First-principles data

## Cu2Sn [P63/mmc]
MS-PBEl results
DOS within ~0.2 eV of E_F: 0.294 states/eV per atom